Computed values

crystal; system; theory; remark; co-adsorption energy of both molecules before reaction (negative if bound) [eV]; reaction energy (from the separated reactants to the separated products) [eV]; reaction energy (from the separated reactants to the separated products, at the best site found) [eV]; reaction energy (from the separated reactants to the adsorbed products, before desorption) [eV]; desorption energy of both gaseous products [eV]
α-cristobalite SiO2(101) with 4.9 single silanols per nm²; etch step (*O)3Si(OH) + HF(g) + H2O(g) → (*O)3SiF + H2O(g) + H2O(g) (HF replacing OH, with H2O as the proton's relay), 1.63 nm² cell; ωB97M-V//r²SCAN+rVV10; not checked against measurements; -1.25; -0.22; -0.32; -1.38; 1.16